Within HSE06-D3(BJ)//r²SCAN+rVV10, the etch step (*Si)2(*SiCl)Si• + Cl2(g) → (*Si)2(*SiCl)SiCl + Cl(g) (the dangling bond taking Cl from Cl2) on chlorine-passivated Si(100)-2×1 surface with one chlorine atom on each dimer atom (1.18 nm² surface cell) (remark: this method missed its lab check on barriers; a higher saddle may lie on the way; its electronic state is in doubt; semilocal DFT tends to lower or remove radicals' barriers; without the halogen atom's spin-orbit coupling) is found to have a transition-state energy (relative to the separated reactants) of 0.03 eV.
Within PBE0-D3(BJ) on r²SCAN+rVV10 geometries, the reaction Ge-Se + HBr → Ge-Br + H-Se of one molecule with one Ge-Se bond in GeSe2 glass (for one representative 2.65 Å Ge–Se bond, attacked Ge coordinated by 3 Se, leaving Se by 3 Ge, at 97° and 105° to the breaking bond) (remark: barely checked against measurements; a learned potential made the glass; probably about 0.2 eV too low, to judge by coupled cluster on molecules; the attacked bond doesn't fully break) is found to have a transition-state energy (relative to the free gas and the empty glass) of 0.96 eV and an activation barrier (from the molecule's lowest state beside the bond) of 0.96 eV.
Within RPBE//r²SCAN+rVV10, the reaction O-W(NtBu)2(NMe2)* + H → O-W(NtBu)2* + HNMe2 (ligand's removal by a hydrogen atom; following O-H* + W(NtBu)2(NMe2)2 → O-W(NtBu)2(NMe2)* + HNMe2; the grafted W is bonded to one O of the surface) on α-cristobalite SiO2(101) with 4.9 single silanols per nm² (1.63 nm² cell) (remark: not checked against measurements) is found to have a transition-state energy (relative to the separated reactants) of -0.07 eV, a reverse barrier (from the adsorbed products) of 1.25 eV and an overall barrier (largest rise from any state to a later one, desorption included) of 0.49 eV.
The reaction Si-N + HBr → Si-Br + H-N of one molecule with one Si-N bond in SiBCN (amorphous, 8 at% H, model formula Si28B24N54C8H10) (for one typical Si–N bond of length 1.67 Å, Si bound to 3 N and 1 C, departing N bound to 3 Si, Si–N–Si angles of 124° and 140° to this bond) was studied in PBE0-D3(BJ) on r²SCAN+rVV10 geometries (remark: barely checked against measurements; the glass is a bond-switching model; other bonds change too; this glass's gap and easiest reactions may be those of defects; probably about 0.2 eV too low, to judge by coupled cluster on molecules; the attacked bond doesn't fully break), where its transition-state energy (relative to the free gas and the empty glass) equals 6.27 eV and its activation barrier (from the molecule's lowest state beside the bond) equals 0.15 eV.